* surface decomposition of CH3CH2CH3* to CH3CH2CH2* + H* on the Al termination of θ-CuAl2(001): r²SCAN+rVV10//rev-vdW-DF2 (remark: not checked against measurements) reaction energy (each species adsorbed separately) 0.36 eV
* the reaction cyclo[C(CH2CH3)(SiI)CHCHCHCH]* → (EtCp)* + SiI* on Ru/Si-terminated CsCl-type RuSi(110): rev-vdW-DF2 (remark: not checked against measurements) reaction energy (each species adsorbed separately) 0.09 eV
* conversion of adsorbed CH3CH(CH3)NC and adsorbed oxygen into adsorbed CH3CH(CH2)NC and adsorbed OH on Ni(111): RPBE//rev-vdW-DF2 (remark: not checked against measurements) reaction energy (each species adsorbed separately) 1.01 eV
* amorphous SiBCN (hydrogen content 8 at.%, cell composition Si28B24N54C8H10), reaction B-N + NH3 → B-NH2 + H-N of one molecule with one B-N bond, one scissile bond of 1.48 Å, chosen for a low-energy TS, B under attack linked to 2 N and 1 C, leaving-group N linked to 2 B and 1 Si at 102° and 112° to the scissile bond: r²SCAN+rVV10 (remark: this method missed its lab check on reaction energies; the glass is a bond-switching model; other bonds change too; this glass's gap and easiest reactions may be those of defects; the molecule falls apart with next to no barrier) reaction energy (from the free gas and the empty glass, negative if favourable) -1.25 eV
* clean Ge(100)-p(2×2) with buckled dimers, reaction SiHCl3 → SiHCl2* + Cl*, 1.28 nm² of surface per supercell: HSE06-D3(BJ)//r²SCAN+rVV10 (remark: not checked against measurements) reaction energy (from the separated reactants to the adsorbed products) -1.85 eV
* the reaction Al(C2H5)3* + TiI4* → Al(C2H5)3I* + TiI3* on Al-terminated γ-TiAl(110): rev-vdW-DF2 (remark: this method puts whole depositions too far uphill; an adsorbed state has a lower form, perhaps behind a barrier) reaction energy (each species adsorbed separately) -1.26 eV
* conversion of adsorbed CH3C(CH)C(CH)CH3 and adsorbed oxygen into adsorbed CH3C(C)C(CH)CH3 and adsorbed OH on Ru(10-11): RPBE//rev-vdW-DF2 (remark: not checked against measurements) reaction energy (each species adsorbed separately) -0.06 eV
* *MoOI4 → *MoI4 + *O over Mo(321): optB88-vdW//rev-vdW-DF2 (remark: this method puts whole depositions too far uphill) reaction energy (each species adsorbed separately) -0.30 eV
* pristine Cu(111), reaction Zr(NMe2)4 → Zr(NMe2)3* + NMe2* (Zr(NMe2)4 = tetrakis(dimethylamido)zirconium) at a full inhibitor layer of acetic acid (bound by AcOH → C2H3O2* + ½ H2; 6.7 per nm²), 1.48 nm² of surface per supercell: rev-vdW-DF2//r²SCAN+rVV10 (remark: not checked against measurements; a surface atom is drawn up, over an unknown barrier; the inhibitors move aside, over an unknown barrier) reaction energy (from the separated reactants to the adsorbed products) 0.39 eV
* the reaction Pt(MeCp)(CH3)3* + O* → Pt(MeCp)(CH2)(CH3)2* + OH* on Pt(111): optB88-vdW//rev-vdW-DF2 (remark: this method puts whole depositions too far uphill) reaction energy (each species adsorbed separately) -1.41 eV
* dissociation step *WO2(CH3)Cl → *WO2Cl + *CH3 on the (110) facet of W: optB88-vdW//rev-vdW-DF2 (remark: this method puts whole depositions too far uphill) reaction energy (each species adsorbed separately) -0.35 eV
* bare a-InGaZnO4 slab, etch step HCl(g) → Cl (on 2 Zn) + H (on 1 O) (HCl splitting its H-Cl bond, starting over In and O), periodic surface cell, 1.16 nm² in area: r²SCAN+rVV10 (remark: not checked against measurements; one patch of a glass that a learned potential made) reaction energy (from the separated reactants to the product) -2.61 eV
* *SiH2F → *SiH2 + *F on the Si/Ti-terminated Ti5Si3(0001) facet: RPBE//rev-vdW-DF2 (remark: not checked against measurements; the program warned about an electronic state; its magnetic state may differ from rev-vdW-DF2's) reaction energy (each species adsorbed separately) -0.46 eV
* amorphous SiO2 with 4.1 OH per nm², reaction [C4H12NSi]* + Mo(C6H6)2 → [C4H12NSi]Mo(C6H6)* + C6H6 at a full inhibitor layer of bis(dimethylamino)dimethylsilane (bound by SiMe2(NMe2)2 + H* → SiC4H12N* + C2H7N; 2.1 per nm²), 1.45 nm² cell: optB88-vdW//r²SCAN+rVV10 (remark: not checked against measurements; a structure isn't fully relaxed; one patch of a glass that a learned potential made; the slab has a lower form) reaction energy (from the separated reactants to the separated products) 1.81 eV
* decomposition CH3CHC* → CH2CHC* + H* over Si-terminated IrSi(011), indexed with b < a < c: r²SCAN+rVV10//rev-vdW-DF2 (remark: not checked against measurements) reaction energy (each species adsorbed separately) -0.14 eV
* reaction Ni(tmeda)Cl* + AlH(CH3)2Cl* → NiH(tmeda)Cl* + Al(CH3)2Cl* on Al/Ni-terminated NiAl(110), tmeda: tetramethylethylenediamine: rev-vdW-DF2 (remark: this method puts whole depositions too far uphill) reaction energy (each species adsorbed separately) -0.83 eV
* amorphous La2O3 network, reaction La-O + HF → La-F + H-O of one molecule with one La-O bond, avg. over 3 typical bond sites: PBE0-D3(BJ) on r²SCAN+rVV10 geometries (remark: the same calculation in r2SCAN+rVV10 missed its lab check on reaction energies; a learned potential made the glass; the search is unsure in glasses with a metal; at some sites the attacked bond doesn't fully break) reaction energy (from the free gas and the empty glass, negative if favourable) -1.40 eV
* Cl-covered Si(001)-2×1, reaction Ge (second layer) + Si (top layer) → Ge (top layer) + Si (second layer) (direct exchange between the top two layers; the two bonded atoms swap places directly, with no adatom or vacancy to help), slab model with a 2.36 nm² lateral cell: RPBE//r²SCAN+rVV10 (remark: not checked against measurements) reaction energy 0.28 eV
* bimolecular surface step from Al(CH3CH(CH2)CH3)2* + TiBr4* to Al(CH3CH(CH2)CH3)2Br* + TiBr3* on Al3Ti(110) terminated by Al atoms: optB88-vdW//rev-vdW-DF2 (remark: this method puts whole depositions too far uphill; the program warned about an electronic state) reaction energy (each species adsorbed separately) 0.27 eV
* Co(CH2CHCH2)(CO)* → Co(CH2CHCH2)* + CO* on Si-terminated CoSi2(111): RPBE//rev-vdW-DF2 (remark: this method puts whole depositions too far uphill) reaction energy (each species adsorbed separately) -0.60 eV
* the reaction acac* → CH3C(CH)O* + CH3CO* on Ir(111), acac: acetylacetonate: rev-vdW-DF2 (remark: not checked against measurements) reaction energy (each species adsorbed separately) -0.71 eV
* loss of a C atom from CNH2* to the Si-terminated NiSi2(111) surface, leaving NH2* + C*: RPBE//rev-vdW-DF2 (remark: not checked against measurements) reaction energy (each species adsorbed separately) -0.12 eV
* reaction Ti(CH3CH(CH3)O)3N* + H* → Ti(CH3CH(CH3)O)2N* + CH3CH(CH3)OH* on N/Ti-terminated TiN(100): optB88-vdW//rev-vdW-DF2 (remark: this method puts whole depositions too far uphill) reaction energy (each species adsorbed separately) 1.09 eV
* the reaction Al(CH3)2ClF* → Al(CH3)ClF* + CH3* on Al/Ir-terminated IrAl(110): optB88-vdW//rev-vdW-DF2 (remark: this method puts whole depositions too far uphill) reaction energy (each species adsorbed separately) -0.79 eV
* the reaction CCHCHCHCCHCH2CO* + O* → CCHCHCHCCCH2CO* + OH* on Rh(211): rev-vdW-DF2 (remark: not checked against measurements) reaction energy (each species adsorbed separately) -0.22 eV
* reaction chain-C6* → 2 CCC* on Ni-terminated δ-Ni2Si(100) (axes b < a < c), chain-C6: a chain of bare carbon atoms: rev-vdW-DF2 (remark: not checked against measurements) reaction energy (each species adsorbed separately) 1.25 eV
* dissociation of adsorbed Al(CH3)F2 into Al(CH3)F* and F* on Al-terminated Al3Ta(110): r²SCAN+rVV10//rev-vdW-DF2 (remark: this method puts whole depositions too far uphill) reaction energy (each species adsorbed separately) 0.82 eV
* a-Al2O3 (7.2 OH/nm²), reaction MoCl5 → MoCl4* + Cl* at a full inhibitor layer of pivalic acid (bound by tBuCOOH + OH* → C5H9O2* + H2O; 3.6 per nm²), less one molecule per cell,, 1.11 nm² of surface per supercell: HSE06-D3(BJ)//r²SCAN+rVV10 (remark: not checked against measurements; a surface atom is drawn up, over an unknown barrier; in the adsorbed product the ligand only bridges to the surface; one patch of a glass that a learned potential made; other bonds change too; the slab has a lower form) reaction energy (from the separated reactants to the adsorbed products) -2.37 eV
* hydroxylated monoclinic HfO2(-111), with 2.3 terminal OH and 2.3 bridging OH per nm², reaction O-HfBr3* + H2O → O-HfBr2(OH)* + HBr (co-reactant's ligand exchange; following O-H* + HfBr4 → O-HfBr3* + HBr; the grafted Hf is bonded to two O and one OH of the surface), 1.31 nm² cell: RPBE//r²SCAN+rVV10 (remark: not checked against measurements; other bonds change too) reaction energy (from the separated reactants to the separated products) 0.24 eV, reaction energy (from the separated reactants to the adsorbed products, before desorption) 0.40 eV, desorption energy of the gaseous product -0.17 eV
* the reaction SiH2F2* → SiHF2* + H* on Si-terminated PtSi(011) (axes b < a < c): optB88-vdW//rev-vdW-DF2 (remark: not checked against measurements) reaction energy (each species adsorbed separately) -1.17 eV
* (0001) surface of β-Si3N4 with 6.0 OH and 6.0 NH groups per square nanometre, reaction O-H* + HfCp(NMe2)3 → O-Hf(C5H5)(NMe2)2* + HNMe2 (HfCp(NMe2)3 = (cyclopentadienyl)tris(dimethylamido)hafnium), 1.50 nm² of surface per supercell: optB88-vdW//r²SCAN+rVV10 (remark: not checked against measurements; the slab has a lower form) reaction energy (from the separated reactants to the separated products) -1.63 eV
* bare Si(001)-(2×1) surface, biaxial strain +3.0%, reaction Sn (adatom) + Si (top layer) → Sn (top layer) + Si (adatom) (an adatom's exchange into the top layer), slab model with a 2.51 nm² lateral cell: RPBE//r²SCAN+rVV10 (remark: not checked against measurements) reaction energy 0.28 eV